Simulation summary

Within phonons alone in PBEsol, at 300 K, In7Ba2Ge (P-4m2, tetragonal) is found to have an electronic mean free path ℓ at T = 300 K of 7.7 nm.

Within phonons alone in PBEsol, at 300 K, NiBaGe (Pnma, orthorhombic) is found to have an electronic mean free path ℓ at T = 300 K of 3.2 nm.

Within phonons alone in PBEsol, at 300 K, Th3P4-type La3S4 is found to have an electronic mean free path ℓ at T = 300 K of 1.2 nm.

Within phonons alone in PBEsol, at 300 K, Nb3Ge2 (P4/mbm, tetragonal) is found to have an electronic mean free path ℓ at T = 300 K of 2.8 nm.

Al2Ti5C3 (R-3m, rhombohedral) was studied in phonons alone in r²SCAN, at 300 K, where its electronic mean free path ℓ at T = 300 K equals 12.2 nm and its phonon-limited electrical resistivity at 300 K equals 15.58 μΩ cm.

ZnRh4Sc3 (R-3m, rhombohedral) was studied in phonons alone in r²SCAN, at 300 K, where its electronic mean free path ℓ at T = 300 K equals 26.9 nm and its phonon-limited electrical resistivity at 300 K equals 6.70 μΩ cm.

Rh5Ru4 (I4/mmm, tetragonal) was studied in phonons alone in r²SCAN, at 300 K, where its electronic mean free path ℓ at T = 300 K equals 6.5 nm and its phonon-limited electrical resistivity at 300 K equals 13.27 μΩ cm.

Within phonons alone in PBEsol, at 300 K, Zn3Ni (I4/mmm, tetragonal) is found to have an electronic mean free path ℓ at T = 300 K of 12.8 nm.